formula & space group & system & method & result \\
\hline
Hf3VC2As2 & P3m1 & - & r2SCAN & mean density of states in a window of roughly ±0.4 eV centred on EF 0.433 states/eV per atom \\
Ir₆CoGa₅ & Immm & neutral V_Ga (site 3 of 3), 24-atom supercell & HSE06 & mean density of states in a window of roughly ±0.4 eV centred on EF 0.197 states/eV per atom; spin polarization near EF 11.76 %; cell spin magnetic moment 5.009 Bohr magnetons; largest local magnetic moment (spin contribution) 2.322 Bohr magnetons \\
CaLaPt₄Sn₂ & P6̄m2 & In_Sn, 1 of 8 replaced & r2SCAN & mean density of states in a window of roughly ±0.4 eV centred on EF 0.470 states/eV per atom \\
Mn₂Ga₃ & P4/m & - & PBEsol & mean density of states in a window of roughly ±0.4 eV centred on EF 0.537 states/eV per atom; spin polarization near EF -15.14 %; largest local magnetic moment (spin contribution) 2.507 Bohr magnetons \\